Formula	Symmetry	Method	Density ρ [g/cm3]	Energy of cohesion [eV atom⁻¹]
NbTiLaO₆	#149	r²SCAN	5.13	6.94